First-principles data

GaAl$_{5}$PSb$_{2}$As$_{3}$ (space group Pm, monoclinic); vdW-DF-C09 (remark: doubtful: it includes the strain energy of another functional's geometry); ΔE$_{mix}$ vs. Pm GaAl$_{5}$PAs$_{5}$ and Pm GaAl$_{5}$PSb$_{5}$ 24.33 meV/atom